Calculated properties

| Compound | Space group | Method | Result | measured |
|---|---|---|---|---|
| Zr₃Ti₂Ga₃ | P6₃/mcm, #193 | DFT (PBE) | theoretical energy band gap 0.0 eV | - |
| EuIrGe | Pnma, #62 | DFT (PBE) | maximum atomic magnetic moment μ_max 6.57 μB; magnetic polarization J 0.00 T; unsigned degree of spin polarisation at EF 0.0 %; min(E_non-FM) − EFM -1 meV per magnetic atom | - |
| CrB-type YbSi | - | r2SCAN meta-GGA | rigidity modulus 50.9 GPa; modulus of elasticity 122 GPa | - |
| La₂Ag₂O₂Br₅ | C2/m, #12 | r2SCAN meta-GGA | magnetization M 0.0 Bohr magnetons per atom | - |
| MgRuO₄ | I4₁md, #109 | r2SCAN meta-GGA | heat of formation -1.6 eV per atom | - |
| TcCl4 | Cmce | r²SCAN+rVV10 | ρ_calc 3.48 g cm⁻³; energy relative to competing phases 61 meV atom⁻¹; energy of cohesion 3.36 eV per atom | TcCl4 (Pbca): density 3.3 g/cm³ |
| Y2Fe3Co | R-3m | r2SCAN meta-GGA | magnetization M 1.1 Bohr magnetons per atom | - |
| Sc3NiC4 | Immm | DFT (PBE) | bulk modulus B 174 GPa | - |
| Li₂VCl₄ | Cmmm, #65 | r2SCAN meta-GGA | heat of formation -1.9 eV per atom | - |
| BeVF4 | Cmcm | r²SCAN+U | maximum atomic magnetic moment μ_max 2.26 μB; magnetic polarization J 0.00 T; min(E_non-FM) − EFM -9.6 meV per magnetic atom | - |
| Rb₃VO₄ | P-42₁c, #114 | r2SCAN meta-GGA | magnetization M 0.0 Bohr magnetons per atom | - |
| Cs₂TlCoF₆ | Fm-3m, #225 | r²SCAN+U | ρ_calc 5.55 g cm⁻³; energy relative to competing phases 21 meV atom⁻¹ | - |